## α-germanium, V_{Ge}-In_{Ge} pair, at the experimental lattice parameters, charge state -3
r²SCAN results
average Bader charge of 6 Ge atoms 2.8 Å from the defect center: -0.09 e
average Bader charge of 5 Ge atoms 4.2 Å from the defect center: -0.03 e
average Bader charge of 6 Ge atoms 4.9 Å from the defect center: -0.01 e

## 4H-SiC (P63mc), F on C's site next to Ge on Si's site, 4H polytype, charge -1, on the C site with 4 Si at 1.88 to 1.90 Å and the Si site with 4 C at 1.88 to 1.89 Å, atom: Ge with 3 C at 1.95 to 2.06 Å and 1 F at 2.48 Å, part of the defect
r²SCAN results
ground-state partial charge on germanium from Bader analysis: 1.03 e